Calculated properties

A nanosheet of 6H-cadmium diiodide (space group P3m1) (2 layers) was studied in PBEsol+D3, where its CBM depth below vacuum equals 3.97 eV.
Within optB88-vdW, a (110)-oriented surface of iridium (Ir) (4.1 Å film) (remark: doubtful) is found to have a density of states N(E) averaged over approximately EF ± 0.2 eV of 1.820 states/eV per atom.
PdTaNbSe6 (space group Cm) was studied in DFT-r2SCAN (remark: doubtful: it includes the strain energy of another functional's geometry), where its ΔHf equals -0.79 eV/atom.
the ordered Zn0.5Hg0.5S0.5Se0.5(11-20) surface (space group P3m1) (6.2 Å film) was studied in DFT-PBE, where its CBM depth below vacuum equals 4.27 eV.
Va_{O}[0] (4-fold site) in thortveitite-type manganese(II) pyrovanadate (33-atom cell) was studied in SCAN, where its net spin magnetization integrated over the cell equals 32 μB and its largest single-site spin moment (m_max) equals 4.415 μB.
Within DFT-PBEsol, the hexagonal Laves phase HfAl2(10-10) surface (13.5 Å film) is found to have an average nearest-neighbor distance of 2.713 angstrom, an extent of the slab's atomic coordinates along the surface normal of 12.53 angstrom and a closest atom–atom distance of 2.458 angstrom.
Within DFT-PBE, the (001) surface of orthorhombic CuS (space group Cmcm) (21.9 Å film) is found to have a WF of 3.76 eV.
Within DFT-PBE, v_{Sb}[0] (site 3 of 3) in Al3AsSb2 (space group P-4m2) (24-atom cell) is found to have an average outward breathing displacement of the defect's nearest neighbours of -0.246 angstrom and a largest host-atom relaxation distance of 1.162 angstrom.
Within MACE-MPA-0 (machine-learned potential), the Ge2N2O(010) surface (space group Cmc2_1) (11.6 Å film) is found to have a surface energy per unit area of 1.44 J m-2.
the SnPbS2(110) surface (space group P4/mmm) (5.8 Å film) was studied in DFT-PBEsol, where its average nearest-neighbor distance equals 2.595 angstrom, its extent of the slab's atomic coordinates along the surface normal equals 2.944 angstrom and its closest atom–atom distance equals 2.539 angstrom.
I_{Te} (site 2 of 2) in ordered GeTe0.5Se0.5 (space group R3m) (1 in 8) was studied in DFT-PBEsol, where its unit cell dimension a equals 4.049 angstrom, its lattice parameter c equals 40.68 angstrom, its average bond length at the dopant site (6 nearest neighbors) equals 3.081 angstrom and its atomic volume change ΔΩ/Ω0 equals 0.536 %.
Cd substituting for Al in LiAlSi (space group P4/nmm) (6.25% Cd) was studied in RPBE+D3, where its density of states N(E) averaged over approximately EF ± 0.4 eV equals 0.175 states/eV per atom.
Within DFT-PBE, a nanosheet of molybdenum(IV) telluride (MoTe2) is found to have an ionization potential of 4.84 eV.
Within PET-OMAD-S (machine-learned potential), the GaBAsSb(11-20) surface (space group R3m) (7.6 Å film) is found to have a surface energy per unit area of 0.75 J m-2.
Si_{Ga} (next to 1 N) in Ga2NP (space group P3m1) (12.5% Si) was studied in DFT-PBE, where its density of states N(E) averaged over approximately EF ± 0.4 eV equals 0.129 states/eV per atom.
Within DFT-PBEsol, a slab model of the (100) surface of nickel monosilicide (NiSi) (about 10 Å thick, with Ge for the outermost Si) is found to have a calculated energy gap of 0.00 eV.